Simulation summary

Mg<sub>4</sub>RhPd<sub>2</sub>Au (R-3m), -2% uniaxial strain parallel to [0001]
functional: r2SCAN+SOC
atomic volume: 15.6 Å³/atom